r2SCAN+rVV10 gives Cs₈O₃Br₂ (C2/m, monoclinic) an energy above the ground-state hull of 59 meV/atom, a cohesive energy per atom of 2.79 eV atom⁻¹ and a ρ of 4.07 g/cm³.

DFT-r2SCAN predicts that LaNb₆Sn₆ (Immm, orthorhombic) has an atomic volume of 22 Å³/atom.

DFT-r2SCAN gives CaYNi₂Ge₄ (Amm2, orthorhombic) an Y 4d PDOS per atom integrated over occupied states of 2.1, a DOS-weighted average of E − E_F over occupied Y 4d states of -2.83 eV, a Ni 3d PDOS per atom integrated over occupied states of 8.9, a DOS-weighted average of E − E_F over occupied Ni 3d states of -2.32 eV, a Ge 4s PDOS per atom integrated over occupied states of 1.4 and a DOS-weighted average of E − E_F over occupied Ge 4s states of -9.08 eV.

DFT-r2SCAN gives CaMgZn₄ (F4̄3m, cubic) a shear modulus of 21.3 GPa, a tensile modulus of 57.2 GPa, a Poisson coefficient of 0.34, a ρ of 5.05 g/cm³, a bulk modulus B of 61.4 GPa and a universal anisotropy of 5.3.

DFT-r2SCAN gives Hf₃Zr₃CoAs₂ (P6̄2m, hexagonal) an absolute value of the nuclear quadrupole coupling constant of zirconium of 22.9 MHz, a highest NQR transition frequency for Zr of 6.17 MHz, a V_zz at the Co nucleus of 8.96 ×10²¹ V/m², a cobalt electric field gradient (EFG) asymmetry parameter of 0.00, an absolute value of the nuclear quadrupole coupling constant of cobalt of 91.0 MHz and a highest NQR transition frequency for Co of 19.5 MHz.

DFT-r2SCAN predicts that YNiAl (Pbcm, orthorhombic) has a bare plasma frequency ω_pl of 3.15 eV, a √⟨v_F²⟩ of 3.20 ×10⁵ m/s, a ρ_0 × λ of 17.4 ×10⁻¹⁶ Ω m², a lowest Drude plasma frequency of 2.86 eV, a maximum plasma energy ħω_p of 3.28 eV and a resistivity–mean free path product along the best axis of 15.8 ×10⁻¹⁶ Ω m².

DFT-HSE06 gives Mg2HgTe3 (Cc) a computed minimum direct band gap of 2.07 eV, a computed E_g^SOC of 1.79 eV and a computed direct band gap with SOC of 1.79 eV.

r2SCAN+rVV10 gives As₈Se₉ (R3̄m, rhombohedral) a bulk elastic modulus of 40 GPa.

r2SCAN+rVV10 gives ordered LaTe₀.₇₅S₀.₂₅ (R3̄m, rhombohedral) an absorptive part of the interband relative permittivity at 0.5 eV of 75, an absorptive part of the interband relative permittivity at 0.75 eV of 28, an absorptive part of the interband relative permittivity at 1 eV of 9.7, an absorptive part of the interband relative permittivity at 1.25 eV of 5.1, an absorptive part of the interband relative permittivity at 1.5 eV of 3.8 and an absorptive part of the interband relative permittivity at 2 eV of 3.2.

DFT-r2SCAN predicts that NbVWMo₃ (P2₁/m, monoclinic) has a bare plasma frequency ω_pl of 6.58 eV, a √⟨v_F²⟩ of 7.23 ×10⁵ m/s, a ρ_0 × λ of 8.74 ×10⁻¹⁶ Ω m², a lowest Drude plasma frequency of 6.24 eV, a maximum plasma energy ħω_p of 7.08 eV and a resistivity–mean free path product along the best axis of 7.64 ×10⁻¹⁶ Ω m².

DFT-r2SCAN predicts that Sr₆CuAg₂ (C2/m, monoclinic) has a bare intraband plasma frequency ħω_p of 2.78 eV, a minimum unscreened plasma energy over polarizations of 2.67 eV, a lowest plasmon energy ħω_pl of 4.47 eV, a width of the transparent window on the high-energy side of the plasmon of 0.00 eV, a −ε′/ε″ (633 nm) of 1.6 and an opaque-surface solar absorptance α_sol of 32 %.

DFT-r2SCAN predicts that Ti2Se3 (R-3) has a (ρλ)_max (worst transport axis) of 110 ×10⁻¹⁶ Ω m² and a current spin polarization of 26 %.